First-principles data

formula	symmetry	system	functional	remark	formation energy [eV]
PdTaNbS6	Cm	Ta_i (q = 0), 27-atom cell, chemical potentials of the pure elements	MACE-MPA-0 (machine-learned potential)	doubtful: it includes the strain energy of another functional's geometry	-1.0